When TiW3P4 [Pm] is calculated with r2SCAN, the E_f is -0.62 eV/atom.

We ran r2SCAN+rVV10 on Ca8AsP3I4 [R-3m] and found that its number of 5p electrons per iodine atom in filled states is 5.7 and its DOS-weighted average of E − E_VBM over occupied I 5p states is -3.63 eV.

When BaSi2S5 [Fd-3m] is calculated with r2SCAN, the electronic band gap at the r2SCAN level without SOC is 3.07 eV.

When FeNi6Pt [P4/mmm] is calculated with r2SCAN, the shear elastic modulus is 94.3 GPa, the E is 247 GPa, the Poisson ratio (ν) is 0.31, the D_calc is 11 g/cm^3, the bulk modulus is 219 GPa and the universal anisotropic index is 0.64.